Simulation summary

wurtz-stannite Li2CdSnS4; HSE; computed E_gap 3.07 eV [experiment: band gap = 3.26 eV (orthorhombic)]
Tl2Ca2SnS4 [P-3m1]; HSE; computed E_gap 1.42 eV
TiCrAl [Imma]; GGA-PBE; computed E_gap 0.00 eV
Ca2AsI [No. 166]; HSEsol; computed E_gap 2.14 eV
Mg2FeO4 [C2/m]; r2SCAN+U; computed E_gap 1.34 eV
PON [Cc]; HSE; computed E_gap 6.77 eV
Rb2SbBrCl4 [No. 1]; DD-RSH-CAM with spin-orbit coupling; computed E_gap 5.52 eV
Bi2Te2Se [No. 164]; r2SCAN+D4; computed E_gap 0.00 eV [experiment: Bi2Te2Se (R-3m): band gap = 0.3 eV (n-type)]